Calculated properties

hexagonal ordered W0.5Mo0.5STe [P-6m2], at a pressure of 6 GPa; rVV10 (remark: doubtful: the gap is so narrow that the bands may be crossed or inverted); calculated band gap: 0.04 eV
tetragonal ordered In0.5Sc0.5N [P-4m2], under biaxial strain of -1% in the (001) plane; PBE; calculated band gap: 1.34 eV
β-pearl ash [C2/c]; HSE06@PBE; calculated band gap: 5.85 eV
hexagonal carbon dioxide (CO2) [P6_222]; r²SCAN; calculated band gap: 7.09 eV
Ga5AlN6 [P31m]; WC; calculated band gap: 2.29 eV
tetragonal SnTiBa2O6 [P4/mmm]; PBE; calculated band gap: 1.90 eV
rutile titania, under biaxial strain of +0.5% in the (001) plane; PBEsol; calculated band gap: 1.87 eV; vs experiment: unstrained TiO2 (rutile, P42/mnm): band gap 3.0 eV
L12 Fe3Pd [Pm-3m], at 3 GPa, started as Pm-3m; LAK; calculated band gap: 0.00 eV
hexagonal B6N5P [P-6m2]; HSE06@PBE; calculated band gap: 0.58 eV
rhombohedral ordered In0.5Ga1.5O3 [R3], -2.25% [0001] uniaxial strain; GLLB-SC; calculated band gap: 4.25 eV; vs experiment: In0.5Ga1.5O3 (alloy): band gap 4.55 eV (film)
hexagonal Mn2Th [P6_3/mmc], FM state; r²SCAN; calculated band gap: 0.00 eV
trigonal ordered Ga0.5Al0.5N [P3m1]; LDA; calculated band gap: 2.89 eV